First-principles data

Task: estimate the r2SCAN meta-GGA result for InGaAlAs3 (P3m1).
Answer: harmonic mean of the directional hole effective masses 0.109 m_0

Task: estimate the DFT (PBE) result for Li6TeO6 (R-3, No. 148) (remark: doubtful).
Answer: harmonic mean of the directional hole effective masses 5.774 m_0

Q: What does GFN1-xTB (tight binding) give for Y3Si6N11 (P4bm) (at 1.5 GPa) (remark: doubtful)?
A: The harmonic mean of the directional hole effective masses is 3.584 m_0.

Task: estimate the DFT (PBEsol) result for GeSi6C7 (R3m).
Answer: harmonic mean of the directional hole effective masses 0.615 m_0

Task: estimate the DFT (PBEsol) result for YAlSi2O7 (C2, No. 5) (remark: doubtful).
Answer: harmonic mean of the directional hole effective masses 2.567 m_0

Task: estimate the DFT (PBE) result for Cs3Cl2Br (Immm, No. 71) (uniaxial [100] strain of -1.2%) (remark: doubtful).
Answer: harmonic mean of the directional hole effective masses 1.958 m_0

Task: estimate the GLLB-SC result for tetragonal ZrOS (P4/nmm, No. 129) (under biaxial strain of -3.6% in the (110) plane, other dimensions fixed).
Answer: harmonic mean of the directional hole effective masses 0.538 m_0

Q: What does r2SCAN meta-GGA give for In4Te2SeS (P3m1)?
A: The harmonic mean of the directional hole effective masses is 0.172 m_0.

Task: estimate the DFT (PBEsol) result for InTaN2O (C2/m, No. 12) (external pressure of 12 GPa).
Answer: harmonic mean of the directional hole effective masses 0.355 m_0

Q: What does DFT (PBE) give for Al4AsSb3 (Cm, No. 8) (-1.5% (010) biaxial strain)?
A: The harmonic mean of the directional hole effective masses is 0.191 m_0, the strain-induced change in total energy is 4.589 meV per atom and the average in-plane normal stress (+ tensile, − compressive) is -1.734 GPa.

Task: estimate the r2SCAN meta-GGA result for CsCu2Cl3 (Cmcm, No. 63) (-0.8% (001) biaxial strain) (remark: doubtful).
Answer: harmonic mean of the directional hole effective masses 4.085 m_0

Q: What does DFT (PBEsol) give for AlNbC2 (P63mc, No. 186) (remark: doubtful: the gap is so narrow that the bands may be inverted)?
A: The harmonic mean of the directional hole effective masses is 0.552 m_0.

Q: What does DFT-LDA give for α-CsReO4 (remark: doubtful)?
A: The harmonic mean of the directional hole effective masses is 3.446 m_0.

Q: What does DFT (PBEsol) give for MgCdS2 (R-3m, No. 166) (+1.5% (0001) biaxial strain)?
A: The harmonic mean of the directional hole effective masses is 0.686 m_0.

Q: What does PBE+D3(BJ) give for W4S5Se3 (Cm, No. 8)?
A: The harmonic mean of the directional hole effective masses is 0.703 m_0.

Q: What does WC give for a nanosheet of Bi4Te3Se3 (strained +0.75% along both in-plane axes)?
A: The harmonic mean of the directional hole effective masses is 1.517 m_0.

Q: What does DFT (PBE) give for Pb3HfZr2O9 (Cmmm, No. 65) (remark: doubtful)?
A: The harmonic mean of the directional hole effective masses is 1.909 m_0.

Q: What does WC give for MgCd2SSe2 (Imm2) (remark: doubtful)?
A: The harmonic mean of the directional hole effective masses is 0.290 m_0.

Task: estimate the DFT (PBE) result for LuTaO4 (P-4m2, No. 115).
Answer: harmonic mean of the directional hole effective masses 1.525 m_0

Task: estimate the GFN1-xTB (tight binding) result for Mo2S3Se (P21/m) (+0.5% uniaxial strain along [010]) (remark: doubtful: it relaxed to a cell whose proportions differ from the given one's by over 8%).
Answer: harmonic mean of the directional hole effective masses 1.082 m_0, strain-induced change in total energy 0.181 meV per atom and uniaxial stress (tension positive) 0.629 GPa

Task: estimate the DFT-LDA result for Li2TaNbO6 (C2, No. 5) (+1% (100) biaxial strain).
Answer: harmonic mean of the directional hole effective masses 1.462 m_0

Q: What does r2SCAN meta-GGA give for LuVS4 (I41/amd, No. 141) (uniaxial [110] strain of -1%)?
A: The harmonic mean of the directional hole effective masses is 1.135 m_0, the strain-induced change in total energy is 0.267 meV per atom and the uniaxial stress (tension positive) is -0.305 GPa.

Task: estimate the DFT (PBEsol) result for Sc2Ti2O7 (C2/m, No. 12) (remark: doubtful).
Answer: harmonic mean of the directional hole effective masses 1.326 m_0

Q: What does DFT (PBEsol) give for AlNbO4 (P-4m2, No. 115) (external pressure of 5 GPa) (remark: doubtful)?
A: The harmonic mean of the directional hole effective masses is 1.056 m_0.

Q: What does DFT-LDA give for In3GaSe2S2 (P3m1)?
A: The harmonic mean of the directional hole effective masses is 0.141 m_0.

Q: What does r²SCAN+D3(BJ)-ATM give for CdSn2O3 (C2/m, No. 12) (uniaxial [010] strain of +1.2%)?
A: The harmonic mean of the directional hole effective masses is 1.460 m_0, the strain-induced change in total energy is 1.210 meV per atom and the uniaxial stress (tension positive) is 1.843 GPa.

Task: estimate the optB88-vdW result for ZrSiO4 (F-43m, No. 216) (remark: doubtful).
Answer: harmonic mean of the directional hole effective masses 2.051 m_0

Q: What does r2SCAN meta-GGA give for scheelite-type ThGeO4 (-0.75% (001) biaxial strain) (remark: doubtful)?
A: The harmonic mean of the directional hole effective masses is 1.625 m_0.

Task: estimate the DFT (PBEsol) result for Al4PN3 (Cm, No. 8) (remark: doubtful: the gap is so narrow that the bands may be inverted).
Answer: harmonic mean of the directional hole effective masses 0.387 m_0

Q: What does DFT (PBE) give for a nanosheet of PbCl2 (at the lattice parameters of PbBr2)?
A: The harmonic mean of the directional hole effective masses is 1.666 m_0.

Task: estimate the DFT (PBE) result for α-V2O5 (Pmmn, No. 59) (-0.5% (100) biaxial strain).
Answer: harmonic mean of the directional hole effective masses 3.210 m_0, strain-induced change in total energy 0.204 meV per atom and average in-plane normal stress (+ tensile, − compressive) -0.508 GPa

Task: estimate the vdW-DF result for GeSi2N4 (P21/m, No. 11) (-1% (001) biaxial strain).
Answer: harmonic mean of the directional hole effective masses 1.171 m_0